formula & case & functional & remark & net spin magnetic moment in charge state -1 [μB] & minimum bond length at the Ge atom (Ge–Ge bond), charge state -1 [angstrom] & Q(Ge) from IAO analysis, charge state -1 [e] \\
\hline
Ge DB backed by three Ge atoms near the Ge(111)/GeO₂ interface & at a depth of 0.8 Å in the Ge from interface 2 & DFT-HSE06 & one site in one model & 0.00 & 2.501 & 0.00 \\